DFT results

We ran r²SCAN on HSE06 geometries on a sodium substitutional in diamond (C) (charge -1, spin 1, about C2v symmetry, nucleus: C with 4 C at 1.52 to 1.55 Å, 2.25 Å from the atom with the most spin, mean of 4 alike) (remark: in a test radical the isotropic part was over 25% off the all-electron value) and found that its isotropic ¹³C hyperfine coupling a is 21.6 MHz and its axial ¹³C hyperfine coupling b (A∥ = a + 2b) is 2.39 MHz.

When the complex formed by gallium substituting for silicon and silicon on the carbon site in 4H-SiC (4H polytype, charge 0, spin 1/2, on the hexagonal site of Si and the quasi-cubic site of C, about Cs symmetry, nucleus: C with 3 Si at 1.86 to 1.87 Å and 1 Ga at 1.96 Å, 3.21 Å from the atom with the most spin, mean of 2 alike) is calculated with HSE06 hybrid DFT, the isotropic ¹³C hyperfine coupling a is 11.9 MHz, the axial ¹³C hyperfine coupling b (A∥ = a + 2b) is 7.70 MHz, the net spin on the atom (in its Voronoi cell) is 0.070 electrons, the net s spin on the atom (in its PAW sphere) is 0.003 electrons and the net p spin on the atom (in its PAW sphere) is 0.040 electrons.